DFT results

When ThMo2N5 [Pmmn, No. 59] is calculated with DFT-r2SCAN, the energy of formation is -0.92 eV per atom.
When AlWN3 [R-3] is calculated with DFT-r2SCAN, the energy of formation is -0.76 eV per atom.
When Ga2Sn2O5 [C2/c] is calculated with r2SCAN+rVV10, the energy of formation is -1.80 eV per atom.
We ran r2SCAN+rVV10 on BiRu2O5 [Pnma] and found that its energy of formation is -1.18 eV per atom.
When Mn2BeSi3 [Amm2, No. 38] is calculated with DFT-r2SCAN, the energy of formation is -0.27 eV per atom.
When Th2SbN [P4/nmm, No. 129] is calculated with DFT-r2SCAN, the energy of formation is -1.35 eV per atom.
When TlPd2TiO5 [Cmmm] is calculated with DFT-r2SCAN, the energy of formation is -1.49 eV per atom.
We ran DFT-r2SCAN on Ba2ZnZrS5 [I4/mmm, No. 139] and found that its energy of formation is -1.77 eV per atom.